Simulation summary

r²SCAN + SOC predicts that AgSnVO5 (space group C2/c) (remark: The undoped crystal's own electrons and holes change the coefficient by 10 μV/K or more up to 10¹⁸ per cm³ at 900 K, and the second set's often at heavier doping and lower temperature too. Those values hang on the gap, and on giving electrons and holes the same relaxation time. r2SCAN usually makes a gap too narrow. HSE06 gives these bands a gap of 2.76 eV; The holes are so heavy that they may hop rather than move in bands, which the calculation assumes) has an intrinsic carrier density at 900 K of 3.6e+16 cm⁻³. r²SCAN+U gives SrCr2SnO6 (space group R3) (at 600 K) a κ_ph ∥ a of 5.0 W/m·K, a lattice thermal conductivity κ_l in the b direction of 5.0 W/m·K and a κ_L,c of 4.7 W/m·K.